Computed values

Rb₂TeSeS₄ (P1) / r2SCAN / formation energy from the elements: -0.62 eV atom⁻¹
Ag2AlGaO4 (R-3m), 1 + 1 superlattice / MACE-MPA-0 (machine-learned potential) / bulk modulus: 147 GPa